Calculated properties

Cu2O3 (space group Fdd2) by DFT-r2SCAN => density of states effective mass for electrons 3.2 m_0, effective density of states in the conduction band at 300 K 1.4e+20 cm^-3, CB1–CB2 separation 0.49 eV, effective mass of holes 9.1 m_0, valence band DOS mass 23 m_0, valence band effective density of states N_v at 300 K 2.7e+21 cm^-3
cesium rubidium sodium bromide (Cs3Rb2NaBr6) (space group C2/m) by r2SCAN+rVV10 => density of states effective mass for electrons 0.38 m_0, effective density of states in the conduction band at 300 K 5.9e+18 cm^-3, CB1–CB2 separation 1.41 eV, effective mass of holes 4.2 m_0, valence band DOS mass 5.8 m_0, valence band effective density of states N_v at 300 K 3.5e+20 cm^-3
GdY3S6 (space group P21/m) by DFT-r2SCAN => density of states effective mass for electrons 0.60 m_0, effective density of states in the conduction band at 300 K 1.2e+19 cm^-3, energy of the next same-spin conduction band above the lowest conduction band 0.53 eV, E_CBM(opposite spin) − E_CBM 0.18 eV, effective mass of holes 0.78 m_0, valence band DOS mass 1.1 m_0
BaTcBr6 (space group C2/m) by r2SCAN+rVV10 => density of states effective mass for electrons 4.6 m_0, effective density of states in the conduction band at 300 K 2.5e+20 cm^-3, energy of the next same-spin conduction band above the lowest conduction band 0.09 eV, effective mass of holes 1.3 m_0, valence band DOS mass 1.4 m_0, valence band effective density of states N_v at 300 K 4e+19 cm^-3
Ce-Au-Bi compound Ce3Au3Bi4 (space group I-43d) by r2SCAN+rVV10 => density of states effective mass for electrons 1.0 m_0, effective density of states in the conduction band at 300 K 2.5e+19 cm^-3, energy of the next same-spin conduction band above the lowest conduction band 0.00 eV, effective mass of holes 4.7 m_0, valence band DOS mass 8.3 m_0, valence band effective density of states N_v at 300 K 6.1e+20 cm^-3
Li3LuBr6 (space group C2/c) by r2SCAN+rVV10 => density of states effective mass for electrons 2.4 m_0, effective density of states in the conduction band at 300 K 9.3e+19 cm^-3, CB1–CB2 separation 0.09 eV, effective mass of holes 1.9 m_0, valence band DOS mass 3.0 m_0, valence band effective density of states N_v at 300 K 1.3e+20 cm^-3
ZnCrTi(PO4)3 (space group R3c) by r2SCAN+U => density of states effective mass for electrons 16 m_0, effective density of states in the conduction band at 300 K 1.7e+21 cm^-3, energy of the next same-spin conduction band above the lowest conduction band 0.00 eV, E_CBM(opposite spin) − E_CBM 0.01 eV, effective mass of holes 7.7 m_0, valence band DOS mass 7.3 m_0
tin(II) carbonate (space group Pnma) by DFT-r2SCAN => density of states effective mass for electrons 2.3 m_0, effective density of states in the conduction band at 300 K 8.6e+19 cm^-3, CB1–CB2 separation 0.14 eV, effective mass of holes 1.3 m_0, valence band DOS mass 3.1 m_0, valence band effective density of states N_v at 300 K 1.4e+20 cm^-3
Ni(OH)F (space group R3m) by r2SCAN+U+rVV10 => density of states effective mass for electrons 1.3 m_0, effective density of states in the conduction band at 300 K 3.7e+19 cm^-3, energy of the next same-spin conduction band above the lowest conduction band 0.51 eV, effective mass of holes 2.9 m_0, valence band DOS mass 6.7 m_0, valence band effective density of states N_v at 300 K 4.3e+20 cm^-3
BaRhSbO6 (space group P312) by DFT-r2SCAN => density of states effective mass for electrons 25 m_0, effective density of states in the conduction band at 300 K 3.2e+21 cm^-3, energy of the next same-spin conduction band above the lowest conduction band 0.00 eV, effective mass of holes 3.4 m_0, valence band DOS mass 5.3 m_0, valence band effective density of states N_v at 300 K 3.1e+20 cm^-3
rock salt strontium telluride (space group Fm-3m) by r2SCAN+rVV10 => density of states effective mass for electrons 0.91 m_0, effective density of states in the conduction band at 300 K 2.2e+19 cm^-3, CB1–CB2 separation 2.44 eV, effective mass of holes 0.65 m_0, valence band DOS mass 1.3 m_0, valence band effective density of states N_v at 300 K 3.8e+19 cm^-3
NiPt(NH3)4(C2O4)2·4H2O (space group I222) by r2SCAN+U+rVV10 => density of states effective mass for electrons 13 m_0, effective density of states in the conduction band at 300 K 1.2e+21 cm^-3, energy of the next same-spin conduction band above the lowest conduction band 0.06 eV, E_CBM(opposite spin) − E_CBM 0.00 eV, effective mass of holes 7.1 m_0, valence band DOS mass 7.6 m_0